Simulation summary

compound & symmetry & system & method & remark & result \\
\hline
BaYPt2 & P4/mmm & - & DFT-PBEsol & - & average DOS within approximately ±0.2 eV of the Fermi level 0.456 states/eV per atom; Fermi-surface average of v_F 5.851 10⁵ m/s; G_H 28.15 GPa; modulus of elasticity (Hill average) 75.23 GPa; elastic tensor component C11 116.2 GPa; elastic tensor component C12 56.94 GPa \\
PtAg2Cu4 & I4/mmm & - & hybrid DFT (HSE06) & - & average DOS within approximately ±0.2 eV of the Fermi level 0.242 states/eV per atom \\
NbNiIrPt & Pmmm & - & DFT (r2SCAN) & - & average DOS within approximately ±0.2 eV of the Fermi level 0.359 states/eV per atom; Fermi-surface average of v_F 3.660 10⁵ m/s \\
Y4InZn & P4/mmm & using the Y4AuZn cell parameters & hybrid DFT (HSE06) & - & average DOS within approximately ±0.2 eV of the Fermi level 0.806 states/eV per atom \\
Ca2PdInN & P4/mmm & - & DFT-PBEsol & - & average DOS within approximately ±0.2 eV of the Fermi level 0.676 states/eV per atom; G_H 38.51 GPa; modulus of elasticity (Hill average) 98.42 GPa; elastic tensor component C11 131.2 GPa; elastic tensor component C12 13.09 GPa; elastic tensor component C13 59.95 GPa \\
omega-Ti & - & - & optB88-vdW & - & average DOS within approximately ±0.2 eV of the Fermi level 1.065 states/eV per atom; Fermi-surface average of v_F 2.220 10⁵ m/s \\
CaAlGa2 & Cmcm & - & DFT-PBEsol & - & average DOS within approximately ±0.2 eV of the Fermi level 0.378 states/eV per atom \\
YMo2Si2C & P4/mmm & - & DFT-PBEsol & - & average DOS within approximately ±0.2 eV of the Fermi level 0.518 states/eV per atom; G_H 85.46 GPa; modulus of elasticity (Hill average) 222.8 GPa; elastic tensor component C11 425.9 GPa; elastic tensor component C12 82.40 GPa; elastic tensor component C13 99.45 GPa \\
Co3Ge & I4/mmm & - & DFT (r2SCAN) & doubtful & average DOS within approximately ±0.2 eV of the Fermi level 0.876 states/eV per atom; max. atomic spin moment m_s 1.647 μ_B \\
CuAl2-type In2Cu & - & - & hybrid DFT (HSE06) & - & average DOS within approximately ±0.2 eV of the Fermi level 0.318 states/eV per atom \\
HfZnAl2 & I4/mmm & - & BEEF-vdW & - & average DOS within approximately ±0.2 eV of the Fermi level 0.666 states/eV per atom; Fermi-surface average of v_F 4.889 10⁵ m/s; direction-averaged Drude plasma frequency 5.384 eV; ab-plane unscreened plasma frequency 5.381 eV; c-axis unscreened plasma energy 5.390 eV; (ρλ)_avg over directions 9.975 10⁻¹⁶ Ω m² \\
SrMgZnGa2 & I-4m2 & (110) in-plane biaxial strain of +1.5% & hybrid DFT (HSE06) & - & average DOS within approximately ±0.2 eV of the Fermi level 0.409 states/eV per atom; E_strain 3.170 meV atom⁻¹; mean in-plane normal stress in the tension-positive convention 1.346 GPa \\
AgSnSb2 & Cmmm & - & mBEEF & doubtful & average DOS within approximately ±0.2 eV of the Fermi level 0.471 states/eV per atom \\
Hf2Zr2O & P4/mmm & - & LAK & - & average DOS within approximately ±0.2 eV of the Fermi level 0.645 states/eV per atom \\
TaWAl & Fmm2 & - & HISS & - & average DOS within approximately ±0.2 eV of the Fermi level 0.264 states/eV per atom \\
ordered PbGe0.25Sn0.75 & Amm2 & (010) in-plane biaxial strain of -2.4% & DFT (r2SCAN) & - & average DOS within approximately ±0.2 eV of the Fermi level 0.147 states/eV per atom; E_strain 9.820 meV atom⁻¹; mean in-plane normal stress in the tension-positive convention -1.755 GPa \\
PtAlSi & F-43m & using the PtGaSi cell parameters & SG4 & - & average DOS within approximately ±0.2 eV of the Fermi level 0.335 states/eV per atom; Fermi-surface average of v_F 9.182 10⁵ m/s \\
famatinite Cu3SbS4 & I-42m & +2% strain applied along the [100] axis & DFT (r2SCAN) & - & average DOS within approximately ±0.2 eV of the Fermi level 0.156 states/eV per atom; E_strain 1.260 meV atom⁻¹; longitudinal stress in uniaxial tension (+) or compression (−) 1.039 GPa \\
InGeTe2 & R-3m & -1.5% biaxial strain in the (0001) plane & DFT (LDA) & - & average DOS within approximately ±0.2 eV of the Fermi level 0.403 states/eV per atom; Fermi-surface average of v_F 7.476 10⁵ m/s \\
ScTiN & P-6m2 & using the ScZrN cell parameters & DFT (LDA) & doubtful: the average over energy may be far from the value at the Fermi level itself, and can even change the other way & average DOS within approximately ±0.2 eV of the Fermi level 0.646 states/eV per atom \\
HfRuNiAl & F-43m & - & optB86b-vdW & - & average DOS within approximately ±0.2 eV of the Fermi level 0.643 states/eV per atom; Fermi-surface average of v_F 4.097 10⁵ m/s \\
LaAuAs & I41md & - & hybrid DFT (HSE06) & - & average DOS within approximately ±0.2 eV of the Fermi level 0.407 states/eV per atom \\
TiGe & P4/mmm & - & DFT (LDA) & - & average DOS within approximately ±0.2 eV of the Fermi level 0.574 states/eV per atom; Fermi-surface average of v_F 4.283 10⁵ m/s \\
TaAu & Pmma & - & hybrid DFT (HSE06) & - & average DOS within approximately ±0.2 eV of the Fermi level 0.600 states/eV per atom; Fermi-surface average of v_F 5.177 10⁵ m/s \\
Ta2RuAl3 & R-3m & using the Hf2RuAl3 cell parameters & HISS & - & average DOS within approximately ±0.2 eV of the Fermi level 0.518 states/eV per atom \\
ZrRh2Li & P4/mmm & +2.4% shear deformation between [110] and [001] & HSE12 & - & average DOS within approximately ±0.2 eV of the Fermi level 0.323 states/eV per atom; Fermi-surface average of v_F 7.075 10⁵ m/s; E_strain 1.671 meV atom⁻¹; shear component of the stress tensor 1.551 GPa \\
NbRhAl2 & P4/mmm & - & r²SCAN-L & - & average DOS within approximately ±0.2 eV of the Fermi level 0.386 states/eV per atom; Fermi-surface average of v_F 4.865 10⁵ m/s \\
Zr3Rh & Pm-3n & - & WC & - & average DOS within approximately ±0.2 eV of the Fermi level 1.309 states/eV per atom \\
HfZrRu2Sn2 & P-4m2 & - & WC & - & average DOS within approximately ±0.2 eV of the Fermi level 1.568 states/eV per atom \\
delafossite PdCoO2 & R-3m & +1.6% biaxial strain in the (10-10) plane, other dimensions held & hybrid DFT (HSE06) & - & average DOS within approximately ±0.2 eV of the Fermi level 0.082 states/eV per atom; E_strain 9.909 meV atom⁻¹; mean in-plane normal stress in the tension-positive convention 9.396 GPa \\
Ca3In2Al & Cmmm & - & r²SCAN+rVV10 & - & average DOS within approximately ±0.2 eV of the Fermi level 0.394 states/eV per atom \\
YRu2P2 & I4/mmm & - & r²SCAN+rVV10 & - & average DOS within approximately ±0.2 eV of the Fermi level 0.357 states/eV per atom \\